First-principles data

PET-OMat-S (machine-learned potential) gives intermetallic Ti2NiPd (P4mm, No. 99) a B0 of 132 GPa.